Simulation summary

crystal & space group & functional & Sc 3d PDOS at E$_F$ (states/eV/Sc atom) & In 5s PDOS at E$_F$ (states/eV/In atom) & In 5p PDOS at E$_F$ (states/eV/In atom) & Sb 5s PDOS at E$_F$ (states/eV/Sb atom) & Sb 5p PDOS at E$_F$ (states/eV/Sb atom) \\
\hline
Sc$_{10}$In$_3$Sb$_3$ (scandium indium antimonide) & P$\bar{6}$2m, #189 & r2SCAN & 0.69 & 0.005 & 0.18 & 0.007 & 0.050 \\